Simulation summary

1. ScRu4Sn3 (I4/mmm): r2SCAN meta-GGA formation enthalpy -0.39 eV atom⁻¹
2. In4GaAlN6 (R3), Pb_In (site 2 of 2), 1 in 8: r²SCAN+rVV10 M_tot per cell 0.906 Bohr magnetons, maximum local spin moment 0.197 Bohr magnetons
3. BaAg2Sn2 (I4/mmm), La_Ba, 1 in 5: GGA-PBEsol D(E) averaged from about 0.4 eV below to about 0.4 eV above EF 0.375 states/eV per atom
4. ordered PbS0.75Se0.25 (P2/m), neutral V_S (site 2 of 3), 32-atom cell: HSE06 hybrid DFT theoretical largest eigenvalue gap in the neighborhood of the Fermi level 0.286 eV, theoretical energy separation between the highest filled and lowest empty states 0.286 eV
5. WCoGe (P-62m): r2SCAN meta-GGA volume per atom 13.3 Å3/atom
6. delta-GaSe (P6_3mc), Pb_Ga (site 2 of 4), 1 in 24: DD-RSH-CAM theoretical energy separation between the highest filled and lowest empty states 0.373 eV, maximum local spin moment 0.126 Bohr magnetons
7. HfSnS4 (C2/c), ultrathin sheet, 2 layers: DFT-LDA EA 5.93 eV
8. Hf2PdH2 (I4/mmm): GGA-PBEsol formation enthalpy -0.59 eV atom⁻¹
9. ε-Fe2N-type W2C: GGA-PBEsol volume per atom 12.3 Å3/atom
10. Y8Si5As (I-4), neutral Si vacancy (site 2 of 2), 28-atom cell: r2SCAN meta-GGA average outward displacement of the defect's nearest neighbors 0.046 Å, maximum displacement of a host atom from its unrelaxed position 0.143 Å
11. AgCrTiS4 (I2_12_12_1), Sb_Ti, 1 in 4: r2SCAN meta-GGA maximum local spin moment 2.841 Bohr magnetons
12. delafossite AgAlO2 (R-3m), (10-10) surface, 6.7 Å film: DFT-LDA workfunction 5.61 eV